Simulation summary

r2SCAN+rVV10 predicts that a parallel bilayer of H-MoTe2 sliding from AbA BcB to AbA CaC stacking (under a vertical pressure of 8 GPa, sites lettered from the bottom, anions in capitals) (remark: this method missed its lab check) has a width of a shear domain wall (Frenkel-Kontorova model) of 1.70 nm.

optB86b-vdW predicts that an antiparallel HfSe2 homobilayer switching from AbC AcB to AbC BaC stacking by interlayer sliding (2 GPa out-of-plane compression, bottom-to-top site notation, anions capitalized) (remark: the same calculation in r2SCAN+rVV10 missed its lab check; sensitive to the choice of valence shells) has a width of a shear domain wall (Frenkel-Kontorova model) of 3.21 nm.